DFT results

With DFT (r2SCAN), we obtain for Ca₄Ag₅Sn₃ (Cm) a per-atom electron population of the occupied Ag(4d) states of 9.9, a barycentre of the filled part of the Ag 4d band referenced to the Fermi energy of -5.11 eV, a per-atom electron population of the occupied Sn(5s) states of 1.6, a barycentre of the filled part of the Sn 5s band referenced to the Fermi energy of -7.54 eV, a per-atom electron population of the occupied Sn(5p) states of 3.7 and a barycentre of the filled part of the Sn 5p band referenced to the Fermi energy of -2.37 eV.
With DFT (r2SCAN), we obtain for Pt₂RhGe (Fmmm) a per-atom electron population of the occupied Ge(4p) states of 2.6 and a barycentre of the filled part of the Ge 4p band referenced to the Fermi energy of -5.27 eV.
With DFT (r2SCAN), we obtain for β-LaSc₃(BO₃)₄ (R32) a per-atom electron population of the occupied La(5d) states of 1.0, a centroid of the occupied La 5d PDOS (E_VBM = 0) of -3.12 eV, a per-atom electron population of the occupied La(4f) states of 0.2, a centroid of the occupied La 4f PDOS (E_VBM = 0) of -2.20 eV, a per-atom electron population of the occupied Sc(3d) states of 1.1 and a centroid of the occupied Sc 3d PDOS (E_VBM = 0) of -3.27 eV.
With r2SCAN+rVV10, we obtain for ZrTe5 (Cmcm) a per-atom electron population of the occupied Zr(4d) states of 3.0, a barycentre of the filled part of the Zr 4d band referenced to the Fermi energy of -3.02 eV, a per-atom electron population of the occupied Te(5s) states of 1.9, a barycentre of the filled part of the Te 5s band referenced to the Fermi energy of -11.70 eV, a per-atom electron population of the occupied Te(5p) states of 4.1 and a barycentre of the filled part of the Te 5p band referenced to the Fermi energy of -3.35 eV.